Simulation summary

We ran r2SCAN-D4/SMD//B3LYP-D4 on the aqueous scission of the yttrium–oxygen bond in Y(OH)F(H2O)-OY(OH)2(H2O) (a molecular model for Y2O3) by HF in the presence of H3O⁺ (3 further explicit waters, etchant at 1 mol/L, its parts already together, a path on which the metal first binds the new group) (remark: this method missed its lab check; rough, as its top isn't a saddle; the metal has fewer neighbors than in many solids, so may react far more easily than its film; the metal may hold too few waters; ωB97M-V's barriers on metals are below measured ones; forms with a further bridge, which can be much lower, were left out) and found that its ΔG‡ at 25 °C (maximum rise in G from the reactants or any prior minimum) is 43.5 kJ mol⁻¹ and its log10(k_Eyring/s⁻¹) per bond at 25 °C with 1 mol/L pre-associated etchant is 5.2.